First-principles data

formula  theory  remark  uncharged-defect formation energy (Mo-rich, μ_Zr from bulk hcp Zr) [eV]  uncharged-defect formation energy (Se-rich, μ_Zr from bulk hcp Zr) [eV]
substitutional Zr on the Mo site in freestanding 2H-MoSe$_{2}$ monolayer  HSE  a lower bound, as the guest's own compounds aren't counted; not checked against measurements  -0.61  -2.92